Simulation summary

B-Nb2O5, Mo_Nb by DFT-HSE06 (remark: less sure for a partly filled d or f shell; a charge may not be stable; the host's gap is unsure) => (0/−) level's depth below the conduction band minimum 0.61 eV, (−/2−) level's depth below the conduction band minimum 0.61 eV